Computed values

Formula	Symmetry	Case	Functional	Remark	Result	measured
Bi4Sb4Se3STe8	-	2D sheet	DFT-PBEsol	doubtful	ionization potential 5.0 eV	-
Nb2WMoS8	No. 156	-	DFT (LDA)	doubtful	density of states within about 0.4 eV of the Fermi level 0.351 states/eV per atom	-
Mg2Mn2N	No. 65	-	DFT-PBE	-	lattice constant a 6.151 Å; lattice constant b 6.166 Å; lattice constant c 3.751 Å	-
ordered Hf0.5Zr0.5Se2 (11-20)	No. 166	9.9 Å film	DFT-r2SCAN	-	surface energy -0.3 J/m²	-
Lu4ScGaAl2O12	No. 146	-	DFT-PBEsol	-	formation energy -3.2 eV per atom	-
ZrO2	-	(100)-oriented slab, about 10 Å thick, with Se for the outermost O	HSE06@PBE	-	ionization potential 6.2 eV	-
BiSbTe3	No. 10	2D sheet, 2 layers	optB88-vdW	-	mean electron effective mass 0.09 electron masses	-
wurtzite ZnO	P63mc	-	DFT-PBE	-	formation energy -1.4 eV per atom	formation enthalpy = -348 kJ/mol (zincite, 298 K)
Na3AgIn2	No. 227	magnesium on the silver site, 1 in 4	DFT-r2SCAN	-	lattice constant a 13.74 Å; mean distance from the doped site to its 6 nearest neighbours 3.014 Å; change in volume per atom 2.261 %	-
GaAlAs2	Cm	(010) surface, 10.0 Å film	PET-MAD-S 1.6+D3(BJ) (machine-learned potential)	-	surface energy 0.8 J/m²	-
LaGaO3	No. 74	-	DFT-PBEsol	-	formation energy -2.8 eV per atom	-
InAs	-	(110)-oriented slab, about 11 Å thick, with P for the outermost As	DFT-PBEsol	-	mean distance to the nearest neighbour 2.581 Å; height between the outermost atoms 8.839 Å; distance from a replaced site to the nearest atom of the rest of the film 2.540 Å	-
TaGe2	No. 153	neutral vacant germanium site, 27-atom cell	rev-vdW-DF2	-	density of states within about 0.4 eV of the Fermi level 0.330 states/eV per atom	-
hexagonal ReB2	-	carbon on the boron site, 1 in 16	DFT-PBEsol	-	substitution energy 1.5 eV	-
PbSnSeTe	No. 160	-	DFT-PBE	-	lattice constant a 4.459 Å	-
Fe2Pd3Pt3	No. 42	-	DFT (LDA)	-	net magnetic moment 1.0 μB per atom	-
Li3PS4 (100)	No. 121	14.0 Å film	DFT-r2SCAN	-	theoretical smallest direct gap 2.346 eV	-
Li5Bi (10-10)	No. 155	4.5 Å film	DFT-PBEsol	-	density of states within about 0.2 eV of the Fermi level 0.393 states/eV per atom	-
alpha-quartz SiO2 (0001)	-	9.1 Å film	DFT (LDA)	-	electron affinity 4.5 eV	SiO2 (amorphous): electron affinity = 0.9 eV (298 K)
Ba2NaAgCu2O4	P-1	Pd substituting for Cu (6-fold site), 1 in 6	DFT-r2SCAN	-	net spin moment of the cell 1 μB; largest spin moment on one atom 0.513 μB	-
NbMo2ReS8	No. 25	-	r2SCAN+D3(BJ)	-	formation energy -1.0 eV per atom	-
AuAl	P21/m	(010) surface, 8.7 Å film	DFT-PBE	-	mean distance to the nearest neighbour 2.573 Å; distance between the film's outermost nuclei 6.808 Å; shortest distance between two atoms 2.530 Å	-
rock salt HfC	No. 225	silicon on the carbon site, 1 in 27	DFT-r2SCAN	-	lattice constant a 4.667 Å; mean distance from the doped site to its 6 nearest neighbours 2.474 Å; change in volume per atom 1.733 %	-
CaAg (100)	No. 63	8.2 Å film	vdW-DF-C09	-	theoretical band gap 0.0 eV	-